formula & functional & remark & static dielectric constant \\
\hline
non-crystalline Ti24.7Nb5.1Ta2.2O67.9 & r2SCAN & a learned potential made the glass & 29.347 \\
non-crystalline Al17.2Si11.2P6.7O64.9 & r2SCAN & a learned potential made the glass & 5.464 \\
non-crystalline Zr23.7Ba14.5O61.8 & r2SCAN & a learned potential made the glass & 16.898 \\
non-crystalline Sn25.2Al6.6Ga3.1O65 & r2SCAN & a learned potential made the glass & 13.930 \\
amorphous Si88La12 oxynitride with 63% N & r2SCAN & a learned potential made the glass & 9.290 \\
non-crystalline Al21.5Nb13.2O65.3 & r2SCAN & a learned potential made the glass & 13.328 \\
non-crystalline Al22.6Si14.5O62.9 & r2SCAN & a learned potential made the glass & 6.291 \\
non-crystalline Al14.5W10.3Hf7.4O67.7 & r2SCAN & a learned potential made the glass & 10.167 \\